crystal; space group; system; functional; remark; E_f [eV]
Ca2Cu3Ga; P6_3/mmc; neutral Ca_{Ga}, 36-atom supercell, referenced to the pure elements; BEEF-vdW; doubtful: it includes the strain energy of another functional's geometry; 2.8
Ca8As5P; I-4; neutral As interstitial, 28-atom cell, from the pure elements; WC; doubtful: it includes the strain energy of another functional's geometry; 0.3
In6GaN7; Imm2; neutral O_{i}, 28-atom supercell, referenced to the pure elements; r²SCAN; -; 0.4
Zr2PtPdGa2; P-6m2; neutral V_{Ga} (next to 3 Pt), 36-atom supercell, referenced to the pure elements; GGA-PBEsol; -; 2.5
SrBiVO5; P-1; neutral V vacancy, 32-atom cell, from the pure elements; vdW-DF2; doubtful: it includes the strain energy of another functional's geometry; 12.2
Zr2PdSb3; P-4m2; neutral Zr_{Sb} (5-fold site), 24-atom supercell, referenced to the pure elements; PET-OMAD-S (machine-learned potential); -; 2.0
Mn6CoPt; P4/mmm; neutral Mn vacancy (next to 2 Co, 8 Mn and 2 Pt), 32-atom cell, from the pure elements; GGA-PBEsol; doubtful: the cells may be in different spin or electronic states, so their differences needn't come from the stated change; 3.0
K2MgCoH6; P-3; neutral K_{i}, 30-atom supercell, referenced to the pure elements; rev-vdW-DF2; doubtful: it includes the strain energy of another functional's geometry; 1.8
TaPd6Te; P4/mmm; neutral C_{i}, 32-atom supercell, referenced to the pure elements; r²SCAN; -; 2.5
Co2PtNi; I4/mmm; neutral Ni_{Pt}, 36-atom supercell, referenced to the pure elements; MACE-MPA-0 (machine-learned potential); -; 0.5
Ti2Fe2IrRhAl2; P-4m2; neutral Ir_{Al}, 32-atom supercell, referenced to the pure elements; SevenNet-l3i5 (machine-learned potential); -; 1.6
Ga4Al2PAs5; Pm; neutral V_{Ga} (site 2 of 4), 24-atom supercell, referenced to the pure elements; AM05; doubtful: it includes the strain energy of another functional's geometry; 3.6
La5Zn2Sn; I4/mcm; neutral La_{i}, 32-atom supercell, referenced to the pure elements; MS-PBEl; doubtful: it includes the strain energy of another functional's geometry; 1.0
V2Ir9Ni; P4/mmm; neutral Vac_{Ir} (site 2 of 4), 48-atom supercell, referenced to the pure elements; r²SCAN; -; 3.0
Hf2CoNiSi2; R3m; neutral Ni_{Si} (next to 3 Co and 1 Ni), 24-atom supercell, referenced to the pure elements; HSE; doubtful: it includes the strain energy of another functional's geometry; 2.0
Ga3Al2BAs6; P3m1; neutral Ga_{As} (site 5 of 6), 48-atom supercell, referenced to the pure elements; optB88-vdW; doubtful: it includes the strain energy of another functional's geometry; 1.5
W3Mo; P4/mmm; neutral V_{W} (next to 4 Mo and 4 W), 32-atom supercell, W-rich conditions; r²SCAN; doubtful; 3.6
Ga4Se3Te3; Cm; neutral Ga-on-Te antisite (site 2 of 3), 30-atom cell, from the pure elements; GGA-PBEsol; -; 1.6
In7P3As4; R3m; neutral V_{In} (site 4 of 7), 42-atom supercell, referenced to the pure elements; MS-PBEl; doubtful: it includes the strain energy of another functional's geometry; 3.5
Cd7ZnSe8; Cm; neutral Se vacancy (site 8 of 8), 32-atom cell, from the pure elements; LDA; doubtful: it includes the strain energy of another functional's geometry; 3.1
Y8GaSb3Te4; R-3m; neutral V_{Te} (site 2 of 2), 32-atom supercell, referenced to the pure elements; GGA-PBEsol; -; 3.9
CaCu6Sb4; P3; neutral V_{Cu} (10-fold site), 33-atom supercell, referenced to the pure elements; PET-OMat-S (machine-learned potential); -; 0.3
TiNbAlN; P-6m2; neutral Al vacancy (next to 6 Al and 6 Nb), 32-atom cell, from the pure elements; r²SCAN; -; 3.1
LaNb2Al4; I4/mmm; neutral V_{La}, 28-atom supercell, referenced to the pure elements; PET-OMat-S (machine-learned potential); -; 2.8
MgRh3B; Amm2; neutral Mg_{Rh} (14-fold site), 30-atom supercell, referenced to the pure elements; r2SCAN+SOC; doubtful: it includes the strain energy of another functional's geometry; 0.7
Ta5WMo6; Immm; neutral W_{Ta} (site 3 of 3), 24-atom supercell, referenced to the pure elements; PET-OMat-S (machine-learned potential); -; 0.2
Sc3Pd12Sb; P4/mmm; neutral C_{i}, 32-atom supercell, referenced to the pure elements; PET-OMAD-S (machine-learned potential); -; 1.8
AuAgF6; P312; neutral Ag_{i}, 24-atom supercell, referenced to the pure elements; GGA-PBEsol; -; -0.3
PtSeTe; C2/m; neutral H interstitial, 36-atom cell, from the pure elements; HSE; doubtful: it includes the strain energy of another functional's geometry; 0.7
Ca3Bi2Sb; P-31m; neutral Sb interstitial, 36-atom cell, from the pure elements; r2SCAN+D3(BJ)-ATM; doubtful; 0.8
KCdN3O6; R3; neutral O_{i}, 33-atom supercell, referenced to the pure elements; HSE; -; -0.3
Y5S7; C2/m; neutral V_{Y} (site 3 of 3), 36-atom supercell, S-rich conditions; GGA-PBEsol; -; -1.0